DFT results

Compound, Case, Method, Remark, Result
"amorphous multicomponent oxide with In, Ga and Zn cations in a mole ratio of 1:3:6", "Ga atom (bonded to 4 O at 1.81 to 1.87 Å), defect-free quenched configuration #6", HSE06 on r²SCAN geometries, such values missed their lab check; a learned potential made the glass, quadrupole interaction constant C_Q of the ⁷¹Ga nucleus 25.0 MHz
"indium gallium oxide (amorphous, 1 In per 5 Ga)", "Ga atom (with a share of the trapped electrons; neighbours O at 1.90, 2.07 and 2.23 Å; nearest metal Ga at 2.99 Å; 1.5 Å from the defect) at an O vacancy (charge 0; the missing O was bonded to 3 Ga; nearest metals Ga at 1.5 Å, Ga at 2.0 Å, Ga at 2.1 Å, In at 3.5 Å and Ga at 3.7 Å)", DFT (r2SCAN), "such values missed their lab check; a learned potential made the glass; the sign means little, as η is near 1", quadrupole interaction constant C_Q of the ⁷¹Ga nucleus 29.8 MHz; quadrupolar asymmetry 0.97